With r2SCAN+rVV10, we obtain for a film of HoTe(100) on TiS2(0001) (remark: this method failed a lab check: work of separation) an ideal work of separation (W_sep) of 1.80 J/m².